Formula; Space group; Case; lab value; Functional; Remark; ΔHf [eV/atom]
ordered GaSe0.75S0.25; P3m1; -; -; PBEsol; doubtful: it includes the strain energy of another functional's geometry; -0.6
ordered ZrGe0.5Si0.5O4; Pm; -; -; SCAN; doubtful: it includes the strain energy of another functional's geometry; -3.0
Pb2ZrSnO6; P4mm; -; -; PBE; -; -1.9
La2Ag2Zr3O10; I4/mmm; -; -; MACE-MPA-0+D3(BJ) (machine-learned potential); -; -2.9
cubic BTO; -; -; BaTiO3 (P4mm): formation enthalpy -397.6 kcal/mol (298 K); SevenNet-0 (machine-learned potential); -; -3.1
NbNiSi; P4_222; -; -; PBEsol; doubtful: it includes the strain energy of another functional's geometry; -0.1
Si2CGe; Pmm2; -; -; PET-OMAD-S (machine-learned potential); -; 0.3
VAlS3; R32; -; -; LAK; doubtful: it includes the strain energy of another functional's geometry; -1.2
CdHgSe2; P4/mmm; started as P4/mmm; -; r²SCAN; -; -0.4
TiTa; Cmmm; -; -; PBE; doubtful: it includes the strain energy of another functional's geometry; 0.1
InGa2As3; P3m1; -; -; PBEsol; -; -0.2
KZnLuH6; P3m1; -; -; r²SCAN; doubtful: it relaxed to a cell whose proportions differ from the given one's by over 8%; -0.2
Au2AgSn; P-6m2; -; -; BLYP; -; -0.1
AgSbCl4; P-1; -; -; vdW-DF-C09; -; -0.8
TiTaN2; P4/mmm; -; -; PBEsol; -; -1.6
LiScSe2; Imma; -; -; LDA; -; -1.7
AuSbSe2; P3m1; -; -; PBEsol; -; 0.1
Cd2BeS2Se; P3m1; -; -; PET-OMAD-S (machine-learned potential); -; -0.6
PbGa2ZrO6; R32; -; -; PBE; doubtful: it includes the strain energy of another functional's geometry; -1.9
ordered AlP0.25As0.75; I-42m; -; -; MACE-MPA-0 (machine-learned potential); -; -0.5
HfSi5C3Ge3; P3m1; -; -; MACE-MPA-0 (machine-learned potential); -; 0.1
NiRu2Zn; P4/mmm; -; -; AM05; -; 0.2
ordered In0.5Al0.5Sb; R3m; -; -; PBEsol; -; -0.1
In2Al4Sb3As3; Cm; -; -; LDA; doubtful: it includes the strain energy of another functional's geometry; -0.2
SnWO5; Cm; -; -; r²SCAN; -; -1.9
Mn2PI; Cm; -; -; MACE-MPA-0 (machine-learned potential); doubtful; -0.2
ZrSiO4; P-4m2; -; ZrSiO4 (zircon, I41/amd): formation enthalpy -486 kcal/mol, or -3.51 eV/atom (298 K); PBE; -; -2.5
Mg2Cd2O3S; P4/mmm; -; -; PBEsol; -; -1.5
NiPt6Si; P4/mmm; -; -; PBE; doubtful: it includes the strain energy of another functional's geometry; -0.2
Au2PbP2; Cmcm; -; -; PBEsol; -; -0.2
Pt4GeSi3; Pmn21; -; -; PBEsol; -; -0.7
In3GaAl2N6; Cm; -; -; PET-OMat-S (machine-learned potential); -; -0.5